PBEsol predicts that Sr2MoO5 in I4mm has a calculated band gap Eg of 3.0 eV. SevenNet-l3i5 (machine-learned potential) predicts that Ni₃Zn₂Co₂ in R3m, #160 has a lowest optical-branch frequency at the BZ center (negative for an imaginary mode) of 41.49 cm⁻¹. rSCAN predicts that TlSrO₆I in P312, #149 has a volume per atom of 15 A^3/atom. PBEsol gives Sc₃Ga₂N₅ in C2/m, #12 a formation energy from the elements of -1.3 eV/atom. SG4 gives PdPt5 in C2/m (at 7.5 GPa) a density of states N(E) averaged over approximately EF ± 0.2 eV of 1.688 states/eV per atom. r²SCAN gives AlTa₅ in C2/m, #12 a Ta-site bond length averaged over the 14 nearest neighbours of 3.042 Å. PBEsol predicts that Ag₃CsF₆ in Cmmm, #65 has a density of states N(E) averaged over approximately EF ± 0.2 eV of 0.398 states/eV per atom. MACE-MPA-0 (machine-learned potential) gives NiAu₄ in I4/mmm, #139 an isotropic shear modulus μ (Hill approximation) of 26.20 GPa, a polycrystalline Young's modulus (Hill) of 73.98 GPa, a C11 of 178.5 GPa, a C12 of 115.3 GPa, a C13 of 131.0 GPa and a C33 of 147.5 GPa. PBEsol+U+SOC predicts that AgGdOS in P4/nmm, #129 (on the lattice of GdAgOSe) has a reciprocal of the direction-averaged inverse hole effective mass of 0.542 m_e, a highest spin magnetic moment among all atomic sites of 6.813 μ_B and a maximum on-site orbital magnetic moment (absolute value) of 0.009 μ_B. CHGNet 0.3.0 (machine-learned potential) predicts that Hg₂MgF₆ in P3̄1m, #162 has a C11 of 96.21 GPa, a C12 of 82.08 GPa, a C13 of 58.74 GPa, a C33 of 67.85 GPa and a C44 of -13.72 GPa. LDA gives Co₂BaGe in P6₃/mmc, #194 (at 1.5 GPa) a density of states N(E) averaged over approximately EF ± 0.2 eV of 1.247 states/eV per atom, a near-EF spin polarization of -48.83 % and a highest spin magnetic moment among all atomic sites of 0.557 μ_B. r²SCAN predicts that InPd₅Zr₄ in P4/mmm, #123 (-1% uniaxial strain along [110]) has a lattice constant a of 3.337 Å, a c of 16.58 Å, a density ρ of 9.100 g/cm3, a nearest-neighbor distance averaged over all atoms of 2.851 Å, a smallest first-neighbour distance of zirconium of 2.809 Å and a distance from Zr to its farthest first-shell neighbor of 3.362 Å. PBEsol gives AuCr₃ in Cmmm, #65 (remark: not the ground state; doubtful; without LO-TO splitting) a maximum zone-center phonon frequency (no LO-TO splitting) of 300 cm⁻¹. AM05 predicts that ZnCd₂MgTe₄ in P4̄2m, #111 has a formation energy from the elements of -0.4 eV/atom. r²SCAN+D3(BJ) predicts that MoW3Se7Te in P3m1 has a lattice constant a of 3.325 Å, a c of 26.42 Å, a density ρ of 8.719 g/cm3 and a nearest-neighbor distance averaged over all atoms of 2.545 Å. LDA predicts that PbAu₇ in Fm3̄m, #225 has a B0 of 158 GPa.